Computed values

crystal	symmetry	system	method	remark	result	expt.
IrS2	P42/mnm	-	HSE06	-	electronic DOS in a window of about ±0.2 eV centered on the Fermi energy 0.732 states/eV per atom	-
beta-BMo	Cmcm	+1.6% uniaxial strain along [010], other dimensions held	HSE06	-	strain energy 4.498 meV per atom; uniaxial stress (+ tensile, − compressive) 8.844 GPa	-
GeS2Sn	P4/mmm	-	LDA	-	lowest zone-center optical phonon frequency (negative if imaginary) -141.1 cm-1	-
Zr2PtNiSi4	Cmc21	Cmc21 order with 100% unlike pairs	r2SCAN	-	electronic DOS in a window of about ±0.4 eV centered on the Fermi energy 0.477 states/eV per atom; ΔE relative to the Pm configuration -9.139 meV per atom	-
S3Se2Sn3Te	P3m1	+1.6% biaxial strain in the (0001) plane	r2SCAN+D3(BJ)	doubtful: the average over energy may be far from the value at the Fermi level itself, and can even change the other way	electronic DOS in a window of about ±0.2 eV centered on the Fermi energy 0.119 states/eV per atom	-
Fe3CoPdMn	P3m1	-	HSE06	doubtful: it includes the strain energy of another functional's geometry	formation energy per atom -0.02 eV/atom	-
Fe2SiGe	P21	-	PET-OMat-S (machine-learned potential)	-	volume per atom 11.8 Å³/atom	-
RbSbSeTe	R3m	-	PBEsol	-	effective mass of electrons 0.14 m₀	-
PdTa	P4/nmm	-	PBEsol	-	electronic DOS in a window of about ±0.2 eV centered on the Fermi energy 0.550 states/eV per atom; mean Fermi velocity ⟨v_F⟩ 4.489 10⁵ m/s	-
S2SeTeZn4	P3m1	-2% uniaxial strain along [0001]	r2SCAN	-	effective mass of electrons 0.18 m₀	-
Hf4PdPt3	Pm	-	r2SCAN+rVV10	-	formation energy per atom -1.09 eV/atom	-
Se2SnZn	P4/mmm	-	PET-OMAD-S (machine-learned potential)	-	formation energy per atom -0.36 eV/atom	-
O2Ti	P6222	-	HSE06	-	effective mass of electrons 1.13 m₀	O2Ti (anatase, I41/amd): electron mass = 1 m_e (approximate)
HfZr2SiC4	P3m1	at 5 GPa	HSE06	-	change in cell volume -2.875 %	-
BaP2Zr	P4/nmm	-	PET-OMat-S (machine-learned potential)	without LO-TO splitting	highest Γ-point phonon frequency 402 cm-1	-
TiWAl10	P312	-	MACE-MPA-0 (machine-learned potential)	-	volume per atom 15.4 Å³/atom	-
AuCs2H5	I4mm	-	PBEsol+D4	-	effective mass of electrons 0.71 m₀	-
SnTa5	Cmmm	-	PET-MAD-S 1.6 (machine-learned potential)	-	formation energy per atom -0.02 eV/atom	-
Al4Pd3Pt9	Amm2	-	TASK	-	calculated band gap E_g 0.00 eV	-
BaAgAlF6	P312	at 1.5 GPa	GW (G0W0@HSE06)	-	calculated band gap E_g 7.22 eV	-
Cd4Se4SnTe	R3m	+2.4% biaxial strain in the (0001) plane	PET-MAD-S 1.6 (machine-learned potential)	-	strain energy 8.256 meV per atom; half-trace of the in-plane stress tensor (compression negative) 2.179 GPa	-
Ba2AlPbS6	P4/mmm	-	r2SCAN	-	optical reflectivity at a wavelength of 589 nm 13.62 %; index of refraction n for 589 nm light 1.815; 589 nm extinction coefficient 0.693; index of refraction n for 193 nm light 2.050; 193 nm extinction coefficient 1.863	-
rhombohedral FeLaO3	-	+2% uniaxial strain along [11-20]	MS-B86bl	doubtful: the cells may differ in a second way, such as a distortion that only some of them made, so their differences needn't come from the stated change	net spin moment 0.91 μ_B/atom	unstrained FeLaO3 (orthorhombic perovskite, Pnma): saturation moment per atom = 0.0088 μB (single crystal, in a saturating field, weak ferromagnetic moment of canted antiferromagnet, bulk)
C6Mo2Si3Ti	P3m1	-	PET-OMat-S (machine-learned potential)	-	volume per atom 11.7 Å³/atom	-
Cu2IrNi3	P-3m1	-	PBEsol	-	bulk modulus B_0 228 GPa	-
Ni2Si2TiZr	P-4m2	-	PBEsol	doubtful	mean electronic dielectric constant ε_∞ 21.49; zero-frequency electronic refractive index (directional average) 4.636	-
Ag4AlGa5	P4/mmm	-	r2SCAN	doubtful	electronic DOS in a window of about ±0.2 eV centered on the Fermi energy 0.277 states/eV per atom	-
K2O4PTl	Imm2	-1.5% biaxial strain in the (001) plane	PBEsol	-	effective mass of electrons 1.06 m₀	-
WZnSi2	I-4m2	-	HSE06	doubtful: it includes the strain energy of another functional's geometry	formation energy per atom 0.35 eV/atom	-
AlCoNbNi	F-43m	-1.5% biaxial strain in the (001) plane	SOGGA11	-	net spin moment 0.20 μ_B/atom	-
ReS3SeW	P3m1	-	r2SCAN+D3(BJ)	-	D_calc 8.110 g cm⁻³; mean nearest-neighbor separation 2.418 Å; unit-cell edge length a 3.233 Å; length of lattice vector c 24.67 Å; mean bond length between the Re site and its 6 nearest neighbours 2.389 Å	-
CaCu6Ge2	P4/mmm	-	PET-OMAD-S (machine-learned potential)	-	bulk modulus B_0 98 GPa	-